Calculated properties

Task: estimate the r2SCAN meta-GGA result for OsRuAl₄ (space group Pmc2₁) (superlattice with 1/1 periodicity).
Answer: mean distance from Os to its 10 nearest neighbours 2.640 Å